First-principles data

GaAlAsSb (R3m), +2% biaxial strain in the (10-10) plane, other dimensions held
functional: PET-MAD-S 1.6 (machine-learned potential)
remark: without LO-TO splitting
top zone-centre optical mode: 316 1/cm